Simulation summary

Calculations on TaSn4S6Se4 in P3m1, #156 with r²SCAN-L yield a DOS within ~0.4 eV of E_F of 0.182 states/eV per atom.
With LDA, we obtain for Ga16TaTe15 in P3m1, #156 a DOS within ~0.4 eV of E_F of 0.201 states/eV per atom.
Calculations on Ca4IrCu in C2/c, #15 with LDA yield a DOS within ~0.4 eV of E_F of 0.539 states/eV per atom.
With r2SCAN, we obtain for Ta15GeCo8 in Imm2, #44 (remark: doubtful: the average over energy may be far from the value at the Fermi level itself, and can even change the other way) a DOS within ~0.4 eV of E_F of 0.865 states/eV per atom.
With r2SCAN, we obtain for the Cr_Mo defect (next to 2 Mo, 4 Nb and 2 Ti) in TiNb2Mo5 in I4/mmm, #139 (5% Cr) (remark: doubtful: the k-mesh, or the interpolation on it, may be too coarse) a DOS within ~0.4 eV of E_F of 0.785 states/eV per atom.
Calculations on a neutral O vacancy (next to 1 Ta and 2 V) in VTaO4 in I-4m2 (30-atom cell) with SOGGA yield a DOS within ~0.4 eV of E_F of 0.406 states/eV per atom, an electron spin polarization in an energy window around E_F of 78.33 %, a total magnetic moment per cell of 11.33 μ_B and a largest atomic spin magnetic moment of 2.006 μ_B.
With v2-sregTM, we obtain for a neutral H interstitial in Ca2MgAu3Al4 in P-4m2 (30-atom cell) a DOS within ~0.4 eV of E_F of 0.458 states/eV per atom.
Calculations on a neutral Cu vacancy in BaIrRhCu in R3m (32-atom cell) with r2SCAN yield a DOS within ~0.4 eV of E_F of 0.598 states/eV per atom, an electron spin polarization in an energy window around E_F of -35.77 % and a largest atomic spin magnetic moment of 0.627 μ_B.
With MS-PBEl, we obtain for the neutral Ir_Si defect in BaIrRhSi2 in I-4m2, #119 (25-atom cell) a DOS within ~0.4 eV of E_F of 0.426 states/eV per atom.
With HISS, we obtain for InB2NSb2 in Cm, #8 (remark: doubtful: the average over energy may be far from the value at the Fermi level itself, and can even change the other way) a DOS within ~0.4 eV of E_F of 0.044 states/eV per atom.
Calculations on MoPt2 in Cmmm, #65 with rMS-RPBEl yield a DOS within ~0.4 eV of E_F of 0.809 states/eV per atom.
With AM05, we obtain for a neutral Au-on-In antisite in Ti2Pd2Au2InAl in P-4m2 (32-atom cell) a DOS within ~0.4 eV of E_F of 0.636 states/eV per atom.
With r²SCAN+SOC, we obtain for As substituting for Sb in YGa2Sb in P4/mmm (1 in 8) a DOS within ~0.4 eV of E_F of 0.345 states/eV per atom.
Calculations on HfV2Ag2 in Cmcm, #63 with r2SCAN yield a DOS within ~0.4 eV of E_F of 0.771 states/eV per atom.
With r²SCAN+SOC, we obtain for Sb substituting for Te in Hf3S5Te in P3m1 (1 in 4) a DOS within ~0.4 eV of E_F of 0.183 states/eV per atom.
With HSE06, we obtain for HfW3N2 in P4mm a DOS within ~0.4 eV of E_F of 0.239 states/eV per atom, an arithmetic mean of the Voigt and Reuss shear moduli of 176.8 GPa, a Young's modulus E in the Hill approximation of 449.6 GPa, an elastic tensor component C11 of 567.8 GPa, an elastic tensor component C12 of 237.8 GPa and an elastic tensor component C13 of 196.0 GPa.
With HSEsol, we obtain for the S_Te defect (site 1 of 3) in Sn4Te5 in P-3m1, #164 (5% S) a DOS within ~0.4 eV of E_F of 0.388 states/eV per atom.
Calculations on the S_Te defect (site 1 of 3) in Sc4SiTe3 in P2/c, #13 (1 in 12) with r2SCAN yield a DOS within ~0.4 eV of E_F of 0.453 states/eV per atom.
With AM05, we obtain for HfZrTi6Mn4 in I4/mmm, #139 a DOS within ~0.4 eV of E_F of 1.242 states/eV per atom.
Calculations on a neutral Ge-on-Sn antisite (site 1 of 4) in Sn4Ge11Si in P3m1 (48-atom cell) with LDA yield a DOS within ~0.4 eV of E_F of 0.150 states/eV per atom.
Calculations on NaLiRu2O4 in Fdd2, #43 with OFR2 yield a DOS within ~0.4 eV of E_F of 0.507 states/eV per atom.
Calculations on Mo substituting for W (next to 8 W) in TaW3 in P4/mmm (1 in 24) with N12 yield a DOS within ~0.4 eV of E_F of 0.417 states/eV per atom.
Calculations on the neutral V_Ir defect (site 1 of 3) in Ca2Ir4Ga3Sn in P-4m2, #115 (30-atom cell) with r²SCAN+SOC yield a DOS within ~0.4 eV of E_F of 0.428 states/eV per atom.
Calculations on Cu substituting for Ir in Ca3Ir4Si4 in I-42m (1 in 12) with HSE12 yield a DOS within ~0.4 eV of E_F of 0.275 states/eV per atom.